Calculated properties

crystal; case; method; remark; E_seg relative to a substitutional site in bulk Rh (negative if bound) [eV]
fcc Rh Σ3(111)[1-10] symmetrical tilt grain boundary with Sn solute; substituting for Rh in the grain-boundary plane, one solute per 0.75 nm² of GB area; r²SCAN; this method missed its lab check; -0.02